[PET-MAD-S 1.6 (machine-learned potential)] Mo₆AlGa (Pm3̄) (remark: without LO-TO splitting): highest phonon wavenumber at q = 0 (without LO–TO splitting) = 332 cm⁻¹
[r²SCAN] MnFePt₆ (P4/mmm), +1.5% strain applied along the [110] axis: DOS within ~0.2 eV of EF = 0.639 states/eV per atom, spin polarization around the Fermi energy = 6.15 %, largest local magnetic moment (spin contribution) = 4.092 μ_B, strain energy = 2.632 meV per atom, σ (uniaxial, tension positive) = 3.516 GPa
[LDA] Pb7Bi4Se13 (C2/m), +0.5% uniaxial strain along [100]: effective mass of electrons = 0.12 m_0
[MACE-MPA-0 (machine-learned potential)] WO3 (P4/nmm), -1% biaxial strain in the (100) plane: strain energy = 2.223 meV per atom, mean in-plane stress σ∥ (positive = tensile) = -2.506 GPa
[SevenNet-0 (machine-learned potential)] Mn₃Fe₃Ga₂ (Amm2) (remark: without LO-TO splitting): highest phonon wavenumber at q = 0 (without LO–TO splitting) = 255 cm⁻¹
[GGA-PBE] galena (PbS) (Fm-3m), at 1 GPa: calculated minimum direct band gap = 0.379 eV [experiment: PbS (rocksalt, Fm-3m) at ambient pressure: smallest direct gap 0.41 eV (300 K)]
[LDA] YGaN₂ (P4̄m2): calculated energy band gap = 0.43 eV
[rSCAN] CrTaC₂ (R3̄m): net spin moment = 0.58 Bohr magnetons per atom
[r²SCAN] Al₃GaAs₄ (P4̄3m), +1.5% (111) biaxial strain: harmonic mean of the directional hole effective masses = 0.210 m_0
[r²SCAN] MoWN₂ (P4/mmm), 2.5 GPa: DOS within ~0.2 eV of EF = 0.703 states/eV per atom
[GGA-PBE] orthorhombic tridymite (silica) (C222₁), (001) in-plane biaxial strain of +2.4%, no out-of-plane cell relaxation: ε(0) = 3.9 [experiment: unstrained SiO2 (amorphous, vitreous silica): static permittivity 3.75]
[AM05] rorisite (CaFCl) (P4/nmm), +1.2% biaxial strain in the (100) plane: calculated minimum direct band gap = 5.739 eV
[revPBE] FeCoNi₂ (Pmmm), (001) in-plane biaxial strain of -3%, no out-of-plane cell relaxation: DOS within ~0.2 eV of EF = 0.799 states/eV per atom, ⟨vF⟩ = 2.959 10⁵ m/s, spin polarization around the Fermi energy = -61.03 %, largest local magnetic moment (spin contribution) = 2.577 μ_B
[optB88-vdW] InBPSb (R3m): C13 = 30.44 GPa, C33 = 165.5 GPa, C44 = 33.88 GPa, νH = 0.240, hardness (Vickers, empirical estimate) = 6.429 GPa, longitudinal wave speed cL in a polycrystal = 4.954 km s⁻¹
[r²SCAN] CaMg₂Bi₂ (P3̄m1) (remark: without LO-TO splitting): highest phonon wavenumber at q = 0 (without LO–TO splitting) = 240 cm⁻¹
[PET-MAD-S 1.6+D3(BJ) (machine-learned potential)] BiSbSe3 (R3m): ΔEf = -0.37 eV/atom